Computed values

| formula | symmetry | case | functional | remark | surface energy γ [J/m²] |
|---|---|---|---|---|---|
| monoclinic Ba2BiSbO6(010) slab | - | t_film = 9.0 Å | hybrid DFT (HSE06) | - | 0.9 |
| NaHF2 | Pnnm | (001) surface, 8.6 Å film | SevenNet-0 (machine-learned potential) | - | 0.3 |
| MgTi2Ga2(100) slab | P4/mbm, no. 127 | t_film = 6.9 Å | DFT (r2SCAN) | - | 1.9 |
| LaFeSi3(100) slab | I4mm, no. 107 | t_film = 6.2 Å | DFT (r2SCAN) | doubtful: the cells may be in different spin or electronic states, so their differences needn't come from the stated change | 1.4 |
| rock salt sodium hydride(001) slab | - | t_film = 9.6 Å | DFT (r2SCAN) | - | 0.3 |
| Sc6IrAs2(10-10) slab | P-62m, no. 189 | t_film = 6.3 Å | PET-MAD-S 1.6 (machine-learned potential) | - | 1.1 |
| Zr4VCN4 | I4mm | (110) surface, 4.5 Å film | DFT-PBEsol | - | 1.5 |
| W8Cr(110) slab | I4/mmm, no. 139 | t_film = 13.2 Å | hybrid DFT (HSE06) | doubtful: it includes the strain energy of another functional's geometry | 3.7 |
| WPt5(10-10) slab | R32, no. 155 | t_film = 4.2 Å | DFT (r2SCAN) | - | 2.1 |
| SrAgCu2(11-20) slab | R3m, no. 160 | t_film = 6.4 Å | DFT (LDA) | doubtful: it includes the strain energy of another functional's geometry | 1.3 |
| ordered Hg0.5Zn0.5Se(110) slab | I-42d, no. 122 | t_film = 4.2 Å | hybrid DFT (HSE06) | - | 0.2 |
| CaRh2GeP(100) slab | I4mm, no. 107 | t_film = 6.0 Å | r2SCAN+D3(BJ) | - | 1.7 |